* O-deficient, Ba-doped monoclinic ZrO2 (P21/c), 3.12% of cation sites holding Ba and 1.56% of O sites empty for charge neutrality, clamped to the polar phase's (001) plane at -2% biaxial strain, in its own lowest orientation, one quasi-random Zr31BaO63 cell: r²SCAN (remark: not checked against measurements) energy relative to the polar Pca21 film -26.3 meV per formula unit
* orthorhombic Pca2₁ ZrO2, clamped to the polar phase's (111) plane at -3% biaxial strain, in its own lowest orientation: HSE06 on r2SCAN+rVV10 geometries (remark: not checked against measurements) energy relative to the polar Pca21 film -0.7 meV per formula unit
* orthorhombic Pca2₁ HfO2, clamped to the polar phase's (001) plane at -3% biaxial strain, in its own lowest orientation: RPA@r2SCAN on r2SCAN+rVV10 geometries (remark: not checked against measurements) energy relative to the polar Pca21 film -68.5 meV per formula unit
* ZrO2 in the tetragonal P42/nmc structure with Ca replacing 3.12% of the cations, charge-balanced by vacancies on 1.56% of the O sites, clamped to the polar phase's (111) plane at +2% biaxial strain, in its own lowest orientation, one quasi-random Zr31CaO63 cell: GGA-PBEsol (remark: the same calculation in r2SCAN+rVV10 missed its lab check; the tetragonal cell is distorted, and is tetragonal only on average) energy relative to the polar Pca21 film 8.7 meV per formula unit
* HfO2 (Pca2₁) doped with Ti at 6.25% of the cation sublattice, clamped to the polar phase's (111) plane at +1% biaxial strain, in its own lowest orientation, one quasi-random Hf30Ti2O64 cell: GGA-PBEsol (remark: not checked against measurements) energy relative to the polar Pca21 film 0.0 meV per formula unit
* polar orthorhombic (Pca21) HfO2 with Si on 6.25% of the cation sites, clamped to the polar phase's (001) plane at -1% biaxial strain, in its own lowest orientation, one quasi-random Hf30Si2O64 cell: GGA-PBEsol (remark: not checked against measurements) energy relative to the polar Pca21 film 0.0 meV per formula unit
* Pca2₁ Hf0.5Zr0.5O2 with 6.25% Ga on cation sites, compensated by vacancies on 1.56% of O sites, clamped to the polar phase's (111) plane at +1% biaxial strain, in its own lowest orientation, one quasi-random Hf15Zr15Ga2O63 cell: DFT-LDA (remark: not checked against measurements) energy relative to the polar Pca21 film 0.0 meV per formula unit
* non-polar orthorhombic (Pbcn) HfO2 with uncompensated vacancies on 1.56% of the O sites, clamped to the polar phase's (001) plane at -2% biaxial strain, in its own lowest orientation, Hf32O63 cell: r²SCAN (remark: not checked against measurements) energy relative to the polar Pca21 film 3.1 meV per formula unit
* Ca-doped Pbcn HfO2 (3.12 cat.% Ca) with compensating O vacancies on 1.56% of O sites, clamped to the polar phase's (111) plane at +3% biaxial strain, in its own lowest orientation, one quasi-random Hf31CaO63 cell: HSE06 on r2SCAN+rVV10 geometries (remark: not checked against measurements) energy relative to the polar Pca21 film -2.3 meV per formula unit
* ZrO2 in the tetragonal P42/nmc structure with Sr replacing 3.12% of the cations, charge-balanced by vacancies on 1.56% of the O sites, clamped to the polar phase's (001) plane at -1% biaxial strain, in its own lowest orientation, one quasi-random Zr31SrO63 cell: HSE06 on r2SCAN+rVV10 geometries (remark: the same calculation in r2SCAN+rVV10 missed its lab check) energy relative to the polar Pca21 film 24.1 meV per formula unit
* Pca2₁ Hf0.5Zr0.5O2 with 3.12% Mg on cation sites, compensated by vacancies on 1.56% of O sites, clamped to the polar phase's (001) plane at +2% biaxial strain, in its own lowest orientation, one quasi-random Zr16Hf15MgO63 cell: HSE06 on r2SCAN+rVV10 geometries (remark: not checked against measurements) energy relative to the polar Pca21 film -13.0 meV per formula unit
* monoclinic (P21/c) HfO2 with Ce on 6.25% of the cation sites, clamped to the polar phase's (111) plane at +2% biaxial strain, in its own lowest orientation, one quasi-random Hf30Ce2O64 cell: HSE06 on r2SCAN+rVV10 geometries (remark: not checked against measurements) energy relative to the polar Pca21 film 3.6 meV per formula unit